Simulation summary

With optB88-vdW//rev-vdW-DF2, we obtain for cleavage of SiH2I2* into SiH2I* + I* on a Mo3Si(110) slab terminated by Si and pre-covered by 3.7 PF3 per nm² (1.35 nm² cell) (remark: not checked against measurements; the layer rearranges into a higher form than its reference, and a lower one may exist) a reaction energy with each species adsorbed separately of -0.55 eV.

Calculations on the reaction In-O + HCl → In-Cl + H-O of one molecule with one In-O bond in amorphous In2O3 (at one 2.21 Å bond picked for a low transition state, with the attacked In bonded to 5 O, and the leaving O to 4 In at angles of 91°, 97° and 155° to the bond) with rev-vdW-DF2 on r²SCAN+rVV10 geometries (remark: the same calculation in r2SCAN+rVV10 missed its lab check on reaction energies; a learned potential made the glass; other bonds change too; the search is unsure in glasses with a metal; the molecule falls apart with no barrier; includes a lasting rearrangement of the glass) yield a reaction energy ΔE referenced to the isolated molecule and the bare glass, negative if favorable of 0.40 eV.

Calculations on the surface reaction CHCHCHCHCCHCH_ads → CHCHCCHCHCHC_ads + H_ads on single-crystal Rh(100) with r²SCAN+rVV10//rev-vdW-DF2 (remark: not checked against measurements) yield a reaction energy with each species adsorbed separately of -0.25 eV.

With optB88-vdW//rev-vdW-DF2, we obtain for the decomposition of surface-bound O3 to surface-bound O2 and O on Ir(111) with 7.8 coadsorbed CO per nm² (1.03 nm² cell) (remark: not checked against measurements; the layer rearranges into a higher form than its reference, and a lower one may exist; an adsorbed state may be short-lived; it may split as it lands) a reaction energy with each species adsorbed separately of -2.03 eV.

With optB88-vdW//rev-vdW-DF2, we obtain for the reaction MoCp2* → Mo(cyclo[CCHCHCHCH])(Cp)* + H* on Si-terminated hexagonal MoSi2(10-11) (remark: this method puts whole depositions too far uphill; the surface itself rearranges) a reaction energy with each species adsorbed separately of -0.28 eV.

Calculations on Al(CH3)(a) → Al(a) + CH3(a) on the (110) face of RuAl exposing both Al and Ru with rev-vdW-DF2 (remark: this method puts whole depositions too far uphill) yield a reaction energy with each species adsorbed separately of 0.32 eV.

With rev-vdW-DF2, we obtain for the reaction Ru(chd)(CO)3* + O* → Ru(CO)3* + cyclo[CH(O)CH2CH2CHCHCH]* on Ru(10-15) (chd: 1,3-cyclohexadiene) (remark: this method puts whole depositions too far uphill) a reaction energy with each species adsorbed separately of -0.01 eV.

With rev-vdW-DF2//r²SCAN+rVV10, we obtain for the reaction F* + H* → HF(g) (recombinative desorption) at the two atoms of one dimer (Ge-F and Ge-H) on 2×1-reconstructed Ge(001), otherwise H-terminated (2.56 nm² cell) (remark: not checked against measurements) a reaction energy to the separated products of 1.39 eV, a reaction energy ΔE before by-product desorption, products adsorbed of 1.16 eV and an E_des of the gaseous product of 0.22 eV.

Calculations on the reaction Pt(CH2CHCH2)2* + O* → Pt(CH2CHCH2)(CH2CHCH)* + OH* on the Pt(111) surface with RPBE//rev-vdW-DF2 (remark: this method puts whole depositions too far uphill) yield a reaction energy with each species adsorbed separately of 0.00 eV.

Calculations on the reaction Ti(cyclo[CCHCHCHCH])(CH3)2(Cp)* → Ti(CH3)2(Cp)* + cyclo[CCHCHCHCH]* on Si/Ti-terminated C54-TiSi2(131) (axes a < b < c) with RPBE//rev-vdW-DF2 (remark: this method puts whole depositions too far uphill; an adsorbate's ring lies on the surface, and has nearly left its metal) yield a reaction energy with each species adsorbed separately of -1.85 eV.

Calculations on *CH3NCH → *CH3NC + *H on Mo5Si3(110) (Si-terminated) with rev-vdW-DF2 (remark: not checked against measurements) yield a reaction energy with each species adsorbed separately of 0.40 eV.

With rev-vdW-DF2, we obtain for the surface step AlH(CH3)2(ads) → AlH(CH3)(ads) + CH3(ads) on Al/Sc-terminated Al3Sc(111) with a preadsorbed Cp coverage of 3.0 nm⁻² (2.03 nm² cell) (remark: this method puts whole depositions too far uphill; the surface itself rearranges; may include a further rebuilding of the surface) a reaction energy with each species adsorbed separately of -0.25 eV.

Calculations on the etch step (*N)2(*NH)SiF + HF(g) + H2O(g) → (*N)2SiF2···*NH2 + H2O(g) (HF adding across the Si-N back bond (to *NH), with H2O as the proton's relay; biaxially strained by -4%) on β-Si3N4(0001) (NH2: 6.0 nm⁻², NH: 6.0 nm⁻²) (1.38 nm² cell) with HSE06-D3(BJ)//r²SCAN+rVV10 with a ωB97M-V cluster correction (remark: not checked against measurements; other bonds change too) yield a reaction energy from separated reactants to separated products of 0.38 eV, a reaction energy ΔEr (free reactants to adsorbed products, desorption excluded) of 0.00 eV and a desorption energy of the gas-phase product of 0.38 eV.

Calculations on NH3* + Cl* → NH2* + HCl* on Ti5Si3(0001) (Si/Ti termination) with rev-vdW-DF2 (remark: not checked against measurements; the program warned about an electronic state) yield a reaction energy with each species adsorbed separately of 2.03 eV.

Calculations on the reaction Si-O + HCl → Si-Cl + H-O of one molecule with one Si-O bond in amorphous SiO2 of low density (mean over 3 typical bonds) with r²SCAN on r²SCAN+rVV10 geometries (remark: the same calculation in r2SCAN+rVV10 missed its lab check on reaction energies; the glass is a bond-switching model) yield a reaction energy ΔE referenced to the isolated molecule and the bare glass, negative if favorable of 1.20 eV.

Calculations on Si3H8* → SiH3SiHSiH3* + H* on Si-terminated tetragonal WSi2(112) with 14.5 preadsorbed Si atoms/nm² (1.24 nm² cell) with optB88-vdW//rev-vdW-DF2 (remark: not checked against measurements; the surface itself rearranges; the layer rearranges into a lower form than its reference; an adsorbed state may be short-lived; the search may have missed a lower arrangement of the layer) yield a reaction energy with each species adsorbed separately of -1.35 eV.

Calculations on the reaction Al(acac)Cl2* → Al(acac)Cl* + Cl* on Al/Cu-terminated θ-CuAl2(101) (acac: acetylacetonate) with optB88-vdW//rev-vdW-DF2 (remark: this method puts whole depositions too far uphill) yield a reaction energy with each species adsorbed separately of -0.43 eV.

With optB88-vdW//rev-vdW-DF2, we obtain for the AlH3Br* → AlH2Br* + H* step on Al-terminated D0₂₃-ZrAl3(110) (remark: this method puts whole depositions too far uphill) a reaction energy with each species adsorbed separately of -0.28 eV.

Calculations on the reaction Ti(CH3)2Cp2* → Ti(CH3)2(Cp)* + (Cp)* on Si-terminated TiSi(210) (axes b < c < a) with rev-vdW-DF2 (remark: this method puts whole depositions too far uphill) yield a reaction energy with each species adsorbed separately of -1.23 eV.

With RPBE//rev-vdW-DF2, we obtain for CH3OH* → CH3O* + H* on Mo(110) precovered with 8.0 O/nm² (1.12 nm² cell) (remark: not checked against measurements) a reaction energy with each species adsorbed separately of -0.96 eV.

Calculations on the elementary step SiBrI2* → SiBrI* + I* on the Si-terminated (210) surface of HfSi (cell with b < c < a) with rev-vdW-DF2 (remark: not checked against measurements) yield a reaction energy with each species adsorbed separately of -0.36 eV.

Calculations on the reaction Al(N(CH3)2)(acac)* → Al(N(CH3)2)* + acac* on Al-terminated Ni2Al3(10-11) (acac: acetylacetonate) with RPBE//rev-vdW-DF2 (remark: this method puts whole depositions too far uphill) yield a reaction energy with each species adsorbed separately of 0.26 eV.

With RPBE//rev-vdW-DF2, we obtain for the dissociation HfCl* → Hf* + Cl* on Hf/N-terminated HfN(100) (remark: this method puts whole depositions too far uphill) a reaction energy with each species adsorbed separately of 0.47 eV.

With r²SCAN+rVV10, we obtain for the etch step (*Cl)(*SbH)GaCl2 → the surface without it + GaCl3(g) (GaCl3 leaving; once the site has reacted with 3 HCl) on bare GaSb(110) surface (1.58 nm² cell) (remark: not checked against measurements) a reaction energy to the separated products of 1.43 eV.

With r²SCAN+rVV10, we obtain for the etch step (*Si)2(*SiI)SiI + Cl(g) → (*Si)2SiICl + *SiI• (Cl• breaking the Si-Si dimer bond) on Si(100)-(2×1), with one I on each dimer atom (1.18 nm² cell) (remark: not checked against measurements; includes the strain of a crowded layer; other bonds change too; the product isn't quite the equation's; without the halogen atom's spin-orbit coupling) a product energy relative to the isolated reactants, at the most favourable site found of -0.67 eV.

With RPBE//rev-vdW-DF2, we obtain for the decomposition of surface-bound CH2OH to surface-bound HCHO and H on Si-terminated ZrSi2(021) (c < a < b) (remark: not checked against measurements) a reaction energy with each species adsorbed separately of -0.38 eV.

With r²SCAN+rVV10//rev-vdW-DF2, we obtain for SiH3CH3* → SiH2CH3* + H* on Ni/Si-terminated NiSi(111) with 1.9 (EtCp) per nm² already adsorbed (1.54 nm² cell) (remark: not checked against measurements) a reaction energy with each species adsorbed separately of -1.31 eV.

Calculations on cleavage of Si3H8* into SiH3SiHSiH3* + H* on a CoSi2(111) slab terminated by Si and pre-covered by 3.6 CO per nm² (1.12 nm² cell) with RPBE//rev-vdW-DF2 (remark: not checked against measurements; an adsorbed state may be short-lived) yield a reaction energy with each species adsorbed separately of -0.23 eV.

Calculations on the reaction CH2N* → CH2* + N* on Sc/Si-terminated ScSi(010) (axes c < a < b) with RPBE//rev-vdW-DF2 (remark: not checked against measurements) yield a reaction energy with each species adsorbed separately of 0.39 eV.

Calculations on the reaction In-O + H2 → In-H + H-O of one molecule with one In-O bond in amorphous InGaZnO4 (at one 2.09 Å bond picked for a low transition state, with the attacked In bonded to 5 O, and the leaving O to 1 Zn and 2 In at angles of 93° and 132° to the bond) with r²SCAN on r²SCAN+rVV10 geometries (remark: the same calculation in r2SCAN+rVV10 missed its lab check on reaction energies; a learned potential made the glass; other bonds change too; the search is unsure in glasses with a metal; reducing the cations instead may be far more favourable; includes a lasting rearrangement of the glass) yield a reaction energy ΔE referenced to the isolated molecule and the bare glass, negative if favorable of 0.24 eV.

With rev-vdW-DF2, we obtain for the reaction Al(N(CH3)2)2(Cp)* → Al(N(CH3)2)(Cp)* + N(CH3)2* on Al/Cu-terminated η2-CuAl(001) (axes b < c < a) (remark: this method puts whole depositions too far uphill; an adsorbate's ring lies on the surface, and has nearly left its metal) a reaction energy with each species adsorbed separately of 0.29 eV.

With r²SCAN+rVV10//rev-vdW-DF2, we obtain for the reaction Co(EtCp)2* + O* → Co(EtCp)* + cyclo[C(CH2CH3)(O)CHCHCHCH]* on Co(0001) (remark: this method puts whole depositions too far uphill) a reaction energy with each species adsorbed separately of -0.78 eV.